Computed values

Within r2SCAN meta-GGA, triclinic Sc<sub>8</sub>Te<sub>5</sub>S<sub>3</sub>Se<sub>2</sub> in P1 is found to have an electronic DOS in a window of about ±0.4 eV centered on the Fermi energy of 0.467 states/eV per atom and a mixing energy relative to Sc<sub>4</sub>Te<sub>4</sub>Se and Sc<sub>4</sub>S<sub>4</sub>Se in the C2/m structure of 47.04 meV/atom. The S<sub>C</sub> defect (next to 6 Ti) in rhombohedral NbTi<sub>3</sub>C<sub>2</sub>N<sub>2</sub> in R3m (on 1 of 8 sublattice sites) was studied in BEEF-vdW, where its electronic DOS in a window of about ±0.4 eV centered on the Fermi energy equals 0.381 states/eV per atom. Within DFT-LDA, a neutral As-on-Zn antisite in LaAuZnAs2 in P3m1 (45-atom cell) is found to have an electronic DOS in a window of about ±0.4 eV centered on the Fermi energy of 0.200 states/eV per atom. The Si<sub>As</sub> defect in rhombohedral Na<sub>3</sub>Cs<sub>3</sub>As<sub>2</sub> in R-3m (on 1 of 8 sublattice sites) was studied in TASK, where its net spin magnetisation per cell equals 1 μ_B and its maximum atom-resolved spin moment equals 0.245 μ_B.